Computed values

Compound, Case, Theory, Remark, Dissociation energy at 0 K [eV]
the gas-phase dissociation Mo(cod)⁺ → Mo + cod⁺, "cod: 1,5-cyclooctadiene", ωB97M-V//ωB97X-D3(BJ), not checked against measurements; a ground state's spin is unsure, 4.04
AsOI⁺ + O dissociation pathway of isolated AsO2I⁺, -, ωB97M-V//ωB97X-D3(BJ), not checked against measurements, 1.46